First-principles data

Q: What does HSE06 on r2SCAN geometries give for an O atom (bonded to 1 In, 2 Ga and 1 Zn at 1.87 to 2.42 Å) in low-density a-InGaZnO4 model with ρ = 5.24 g·cm⁻³ (defect-free, quenched sample 2) (remark: such values missed their lab check; a learned potential made the glass)?
A: The ¹⁷O quadrupole coupling C_Q (eQV_zz/h) is 3.20 MHz.

Task: estimate the HSE06 on r2SCAN geometries result for an O atom (bonded to 3 In and 1 Ga; to 2 In, 1 Ga and 1 Zn without the defect; 2.55 Å from the defect) at an O vacancy holding two H (charge 0; as two H on metals; the missing O was bonded to 3 In and 1 Zn; nearest metals In at 2.0 Å, In at 2.2 Å, In at 2.3 Å, Zn at 3.1 Å and Ga at 3.6 Å) in amorphous 2:1:1 indium-gallium-zinc oxide (remark: such values missed their lab check; a learned potential made the glass).
Answer: ¹⁷O quadrupole coupling C_Q (eQV_zz/h) 2.52 MHz

Task: estimate the r²SCAN result for an O atom (bonded to 1 In and 3 Zn; 2.89 Å from the defect) at an O vacancy (charge 0; the missing O was bonded to 3 In and 1 Zn; nearest metals In at 1.8 Å, Zn at 1.8 Å, In at 2.5 Å, In at 3.1 Å and Zn at 3.6 Å) in amorphous In-Ga-Zn oxide (In:Ga:Zn = 4:2:3) (remark: such values missed their lab check; a learned potential made the glass; the sign means little, as η is near 1).
Answer: ¹⁷O quadrupole coupling C_Q (eQV_zz/h) -1.57 MHz and η_Q 0.94

Q: What does r²SCAN give for an O atom (bonded to 2 In and 1 Ga at 1.81 to 2.13 Å) in amorphous 2:2:1 indium-gallium-zinc oxide (defect-free, quenched sample 4) (remark: such values missed their lab check; a learned potential made the glass)?
A: The ¹⁷O quadrupole coupling C_Q (eQV_zz/h) is 4.95 MHz and the η_Q is 0.21.

Task: estimate the HSE06 on r2SCAN geometries result for an O atom (bonded to 1 In and 2 Zn; 2.98 Å from the defect) at interstitial H (charge +1; as a hydroxyl; nearest metals Zn at 2.4 Å, Zn at 2.5 Å, In at 2.5 Å, Zn at 2.5 Å and Ga at 2.6 Å) in amorphous 5:1:6 indium-gallium-zinc oxide (remark: such values missed their lab check; a learned potential made the glass; the sign means little, as η is near 1).
Answer: ¹⁷O quadrupole coupling C_Q (eQV_zz/h) -2.27 MHz

Q: What does r²SCAN give for an O atom (bonded to 1 In, 1 Ga and 2 Zn; 3.40 Å from the defect) at an O vacancy (charge +2; the missing O was bonded to 1 In and 2 Ga; nearest metals Ga at 2.3 Å, In at 2.3 Å, Ga at 2.8 Å, Ga at 3.2 Å and Ga at 3.2 Å) in amorphous In-Ga-Zn oxide (In:Ga:Zn = 1:3:2) (remark: such values missed their lab check; a learned potential made the glass)?
A: The ¹⁷O quadrupole coupling C_Q (eQV_zz/h) is -2.96 MHz and the η_Q is 0.61.